Simulation summary

Within PBEsol, P diffusion along the coincidence interface of Mo(001) with TiN(001) (near-coincidence 8:9 cell, rotated through 45°, TiN layer under -0.7% and -0.7% in-plane strain) (remark: the same calculation in r2SCAN missed its lab check; an idealized interface) is found to have a substitutional phosphorus energy relative to the most stable phosphorus state there of 0.00 eV, an energy of the P–vacancy complex on Mo sites above the most stable P configuration there of 0.80 eV and an energy of interstitial or interstitialcy P above the most favourable P configuration there of 1.11 eV.